{"compound": "Y3Ga5SiO14", "space_group": "P3", "method": "r2SCAN meta-GGA", "11 component of the elastic stiffness tensor in Voigt notation [GPa]": 188, "12 component of the elastic stiffness tensor in Voigt notation [GPa]": 119, "13 component of the elastic stiffness tensor in Voigt notation [GPa]": 103, "33 component of the elastic stiffness tensor in Voigt notation [GPa]": 314, "44 component of the elastic stiffness tensor in Voigt notation [GPa]": 35.6, "14 component of the elastic stiffness tensor in Voigt notation [GPa]": 6.7}
{"compound": "monoclinic Sr4MoO6", "space_group": "C2/c, No. 15", "method": "r2SCAN+U", "average phonon frequency of the Sr atoms [cm⁻¹]": 142, "average phonon frequency of the Mo atoms [cm⁻¹]": 243, "average phonon frequency of the O atoms [cm⁻¹]": 358}
{"compound": "CuSO4", "space_group": "C2/c", "system": "at 600 K", "method": "r2SCAN meta-GGA", "median MFP of heat-carrying phonons [nm]": 11, "median speed of heat-carrying phonons [km s⁻¹]": 2.9, "thermal-conductivity-weighted median phonon lifetime [ps]": 3.8}
{"compound": "orthorhombic Ta3W", "space_group": "Immm, No. 71", "method": "r2SCAN meta-GGA", "average linear thermal expansivity at T = 300 K [10⁻⁶/K]": 5.5, "mean coefficient of linear thermal expansion from 300 to 1000 K [10⁻⁶/K]": 5.7, "coefficient of thermal expansion at 300 K in the full quasiharmonic approximation [10⁻⁶/K]": 5.6, "electronic thermal expansion coefficient αel [10⁻⁶/K]": 0.1, "thermodynamic Gruneisen parameter (300 K)": 1.56, "thermal pressure coefficient at 300 K [MPa/K]": 3.7}
{"compound": "monoclinic Sc4OsCl4", "space_group": "C2/c, No. 15", "system": "T/K = 300", "method": "r2SCAN meta-GGA", "frequency ω at which the normalized cumulative κL of 100 nm grains reaches 50% [cm⁻¹]": 61, "frequency ω at which the normalized cumulative κL of 100 nm grains reaches 90% [cm⁻¹]": 165}
{"compound": "tetragonal Mg2Rh5AlB2", "space_group": "P4/mbm, No. 127", "system": "p-type carriers", "method": "r2SCAN with spin–orbit coupling", "remark": "The undoped crystal's own electrons and holes change the coefficient by 10 μV/K or more up to 10²¹ per cm³ at 300 K, up to 10²¹ at 600 K and up to 10²¹ at 900 K, and the second set's often at heavier doping and lower temperature too. Those values hang on the overlap, and on giving electrons and holes the same relaxation time. r2SCAN can close a real gap", "(S²σ/τ)_max at T = 300 K [×10¹⁰ W/(m K² s)]": 2.7, "(S²σ/τ)_max at T = 600 K [×10¹⁰ W/(m K² s)]": 9.0, "(S²σ/τ)_max at T = 900 K [×10¹⁰ W/(m K² s)]": 18}
{"compound": "vysotskite (palladium sulfide)", "space_group": "P42/m, No. 84", "method": "r2SCAN meta-GGA", "Pd RMS displacement per axis at 298 K [Å]": 0.077, "S RMS displacement per axis at 298 K [Å]": 0.076}
{"compound": "cubic BaTaF7", "space_group": "Pa-3, No. 205", "method": "r2SCAN meta-GGA", "ε_inf": 2.51, "ionic contribution to the dielectric constant": 7.49, "index of refraction": 1.59, "optical anisotropy Δn": 0.000, "optical reflectivity at photon energies below Eg": 0.051, "electronic polarisability [Å³ per formula unit]": 9.73}
{"compound": "NiFeTa4O12", "space_group": "Cmmm", "system": "at 300 K", "method": "r2SCAN+U", "lattice thermal conductivity (kL) [W m-1 K-1]": 6.2, "κL (isotopically pure) [W m-1 K-1]": 6.2, "phonon thermal conductivity for a grain size of 100 nm [W m-1 K-1]": 4.4, "lattice contribution to the thermal diffusivity [mm²/s]": 2.2, "ρc_v [MJ/(m³ K)]": 2.75, "Cv-weighted anharmonic phonon linewidth as % of frequency": 3.2}
{"compound": "Ti", "space_group": "P6/mmm", "system": "at 600 K", "method": "r2SCAN meta-GGA", "remark": "metallic, and in good metals electrons carry most of the heat; by r2SCAN, their part is 13 W/(m K) at 300 K; the lattice part leaves out scattering by electrons, so may be too high", "lattice thermal conductivity κL in the a direction [W m-1 K-1]": 6.1, "κ_lat (b axis) [W m-1 K-1]": 6.1, "lattice thermal conductivity along [001] [W m-1 K-1]": 15}
{"compound": "K3SbS4", "space_group": "Cmc21", "method": "r2SCAN meta-GGA", "VBM shift per unit temperature at 300 K excluding lattice expansion [meV/K]": 0.51, "shift of the valence band top due to zero-point vibrations in a fixed cell [meV]": 110, "valence band edge shift at 300 K (fixed lattice) [meV]": 216}
{"compound": "cotunnite-type barium bromide chloride", "system": "T/K = 300", "method": "r2SCAN+rVV10", "median MFP of heat-carrying phonons [nm]": 5.3, "median speed of heat-carrying phonons [km s⁻¹]": 1.4, "thermal-conductivity-weighted median phonon lifetime [ps]": 3.6}